- SiO2(101) surface (α-cristobalite) bearing 4.9 OH/nm² as single silanols, reaction O-Ni(C5H5)* + H2O + H2O → O-Ni(OH)* + CpH + H2O (co-reactant's ligand exchange; following O-H* + NiCp2 → O-Ni(C5H5)* + CpH; the grafted Ni is bonded to one O of the surface), 1.63 nm² cell: ωB97M-V//r²SCAN+rVV10 (remark: not checked against measurements) co-adsorption energy of both molecules before reaction (negative if bound) -1.65 eV, reaction energy (from the separated reactants to the separated products) 0.68 eV, reaction energy (from the separated reactants to the separated products, at the best site found) 0.59 eV, reaction energy (from the separated reactants to the adsorbed products, before desorption) 0.02 eV, desorption energy of both gaseous products 0.66 eV